Calculated properties

DFT-HSE06 run on a-Al2HfO5, point defect Cr_Al, mean over sites (remark: this method failed its lab check; a learned potential made the glass) finished: (2+/3+) defect level above the top of the valence band = 0.66 eV, (2+/3+) defect level below the bottom of the conduction band = 5.07 eV
PBE0 run on rhombohedral LaAlO3 (space group R-3c), F on O's site next to N on O's site (remark: the host may rearrange around F_O–N_O(+3)) finished: (3+/4+) defect level above the top of the valence band = 1.49 eV